DFT results

Cd5ZnSeS3Te2 (space group Cm, no. 8), (010) plane strained biaxially by -3%
functional: HISS+SOC
volume: 26.8 Å³/atom

PtAg (space group Fddd, no. 70)
functional: HSE06
calculated band gap: 0.00 eV